GGA-PBE run on InAlO2 [P63/mmc], Pb substituting for In, 1 in 8 (remark: doubtful: it includes the strain energy of another functional's geometry) finished: substitutional energy = 1.06 eV
GGA-PBE run on GeSi₂N₄ [#122], Al atom occupying a Ge lattice site, 1-in-4 replacement finished: substitutional energy = -1.48 eV
PET-MAD-S 1.6 (machine-learned potential) run on Ta2Mo2S5Te3 [Cm], P substituting for S (site 3 of 5), 1 in 10 (remark: doubtful: it includes the strain energy of another functional's geometry) finished: substitutional energy = 1.94 eV
r²SCAN+SOC run on AlInO₃ [#161], Ge atom occupying an Al lattice site, 1-in-8 replacement finished: substitutional energy = 5.73 eV
DFT-LDA run on In₄SeS₃ [#6], N atom occupying a Se lattice site, 1-in-4 replacement (remark: doubtful: it includes the strain energy of another functional's geometry) finished: substitutional energy = 2.35 eV
PBE+D4 run on Ga4Se3S [P3m1], Br substituting for S, 1 in 4 (remark: doubtful: it includes the strain energy of another functional's geometry) finished: substitutional energy = 1.08 eV
PET-MAD-S 1.6 (machine-learned potential) run on Ti₂CN [#123], Ge atom occupying a C lattice site, 1-in-8 replacement finished: substitutional energy = 3.93 eV
MACE-MPA-0+D3(BJ) (machine-learned potential) run on GaBi₂ScO₆ [#146], Cd atom occupying a Bi lattice site (site 1 of 2), 1-in-8 replacement finished: substitutional energy = 0.97 eV